First-principles data

compound  symmetry  case  theory  electronic density of states near the Fermi level (within about 0.4 eV) [states/eV per atom]
Hf2TiCoV4Ge4  Amm2  at 10 GPa  DFT-PBEsol  0.712
Pt4AlGa3Ge4  P-43m  -  DFT-PBEsol  0.312
W5MoN6  P-62m  -  DFT-PBEsol  0.529
Ir2ZnZr  I4/mmm  -  BLYP  0.337